{"compound": "gaseous MnMe", "system": "name: methylmanganese", "method": "ωB97M-V//ωB97X-D3(BJ)", "remark": "a ground state's spin is unsure", "Mn 4s component of the MO emptied upon vertical ionization [%]": 52, "C 2p component of the MO emptied upon vertical ionization [%]": 25, "C 2s component of the MO emptied upon vertical ionization [%]": 5, "proportion of the orbital vacated on vertical ionisation lying outside the occupied shells of the free atoms [%]": 17, "rms radius of the hole orbital for vertical ionization [Å]": 2.0}